Simulation summary

Within DFT (r2SCAN), half-Heusler LiMgBi in F-43m (temperature: 300) is found to have a four-phonon (4ph) share of scattering among the phonons responsible for heat transport at 300 K from the Peierls–Boltzmann equation in r2SCAN of 11 % and a cutoff MFP giving half of the total lattice thermal conductivity at 300 K by the BTE with the r2SCAN meta-GGA of 163.0 nm.
monoclinic Cs4CuAgP2 in C2/m, #12 (temperature: 300) was studied in DFT (r2SCAN), where its four-phonon (4ph) share of scattering among the phonons responsible for heat transport at 300 K from the Peierls–Boltzmann equation in r2SCAN equals 16 % and its cutoff MFP giving half of the total lattice thermal conductivity at 300 K by the BTE with the r2SCAN meta-GGA equals 6.1 nm.